First-principles data

Crystal & Symmetry & Case & Functional & Remark & Result \\
\hline
Li5 O5 Ta1 & C2/m, monoclinic & Hf$_\text{Ta}$ & r2SCAN, against HSE06's band edges & - & defect's deepest level, from the nearer band edge 1.41 eV; defect's acceptor level, above the valence-band top 1.41 eV; defect's classical barrier to capture 1.22 eV; peak energy of the acceptor's emission 2.59 eV \\
Mg5ZnN4 & Pmmn & interstitial Ag & r2SCAN, against HSE06's band edges & - & defect's deepest level, from the nearer band edge 0.46 eV \\
Ag2 Cu1 P1 Se4 & I-4, tetragonal & Ga$_\text{i}$ & r2SCAN, against HSE06's band edges & - & defect's deepest level, from the nearer band edge 0.23 eV \\
Lu2MgS4 & Fd-3m & interstitial H & r2SCAN+rVV10, against HSE06's band edges & - & defect's deepest level, from the nearer band edge 0.86 eV; defect's donor level, below the conduction-band bottom 0.86 eV; defect's acceptor level, above the valence-band top 2.00 eV; formation energy of interstitial H⁺ at the valence-band top 0.00 eV \\
Ba3 Bi3 Sc1 & Cmce, orthorhombic & Pb$_\text{Bi}$ & r2SCAN+rVV10, against HSE06's band edges & - & defect's deepest level, from the nearer band edge 0.39 eV; defect's acceptor level, above the valence-band top 0.39 eV; defect's classical barrier to capture 0.68 eV; peak energy of the acceptor's emission 0.68 eV \\
Se1 Te1 & P1, triclinic & Ga$_\text{i}$ & r2SCAN+rVV10, against HSE06's band edges & - & defect's deepest level, from the nearer band edge 0.32 eV \\
Sc3IrO6 & R-3 & Ir vacancy & r2SCAN, against HSE06's band edges & - & defect's deepest level, from the nearer band edge 1.12 eV \\
O9 Sr3 W2 & C2/c, monoclinic & Cd$_\text{i}$ & r2SCAN, against HSE06's band edges & - & defect's deepest level, from the nearer band edge 0.55 eV \\
Cu3 P1 S2 Se2 & Pmn2$_{1}$, orthorhombic & As$_\text{Se}$ & r2SCAN, against HSE06's band edges & - & defect's deepest level, from the nearer band edge 0.64 eV; defect's acceptor level, above the valence-band top 0.94 eV; defect's classical barrier to capture 1.87 eV; peak energy of the acceptor's emission 0.84 eV \\
ordered Ga$_{0.875}$Al$_{0.125}$P & F-43m, cubic & Be$_\text{Ga}$ & a hydrogen-like model (on r2SCAN's band mass) & a hydrogen-like estimate & defect's deepest level, from the nearer band edge 0.07 eV; Be's acceptor level above the valence-band top 0.07 eV \\
ZnGaAsS & R3m & Li on Zn's site & a hydrogen-like model (on r2SCAN's band mass) & a hydrogen-like estimate & defect's deepest level, from the nearer band edge 0.04 eV; defect's acceptor level, above the valence-band top 0.04 eV \\
Mg8 N6 Zn1 & P6$_{3}$/mcm, hexagonal & B$_\text{N}$ & r2SCAN, against HSE06's band edges & - & defect's deepest level, from the nearer band edge 0.82 eV \\
Cu1 Hg1 In1 Te3 & Cm, monoclinic & Sb$_\text{Te}$ & a hydrogen-like model (on r2SCAN+rVV10's band mass) & a hydrogen-like estimate & defect's deepest level, from the nearer band edge 0.02 eV; dopant acceptor level above the valence-band top 0.02 eV \\
Bi4 Cu3 La3 & I-43d, cubic & H$_\text{i}$ & r2SCAN+rVV10, against HSE06's band edges & - & defect's deepest level, from the nearer band edge 0.11 eV; defect's donor level, below the conduction-band bottom 0.11 eV; formation energy of interstitial H⁺ at the valence-band top 1.09 eV \\
HoSeBr & Pmmn & interstitial Al & r2SCAN+rVV10, against HSE06's band edges & 4f levels left out & defect's deepest level, from the nearer band edge 1.43 eV \\
Ca2 O7 Ta2 & Fd-3m, cubic & Be$_\text{i}$ & r2SCAN, against HSE06's band edges & - & defect's deepest level, from the nearer band edge 0.46 eV \\